Calculated properties

Q: What does phonons alone in r2SCAN, at 300 K give for LiNiAl$_{4}$As$_{2}$ [No. 166] (spin-orbit: if heavy)?
A: The phonon-limited resistivity at 300 K is 23.33 μΩ cm and the mean free path of electrons at 300 K in r2SCAN, with any correction for spin-orbit coupling is 15.1 nm.

Task: estimate the r2SCAN+D4 result for TiNbTe4 [P2/c] (remark: the magnetic order is undecided).
Answer: magnetic moment 0.1 μB/atom

Task: estimate the r2SCAN+rVV10 result for InSn$_{2}$Cl$_{5}$ [No. 140].
Answer: formation energy -1.2 eV/atom

Task: estimate the r2SCAN+U+rVV10 result for a (2 1 0)-oriented K$_{5}$MnZrTaO$_{5}$F$_{6}$ surface [No. 129].
Answer: surface energy 0.9 J/m2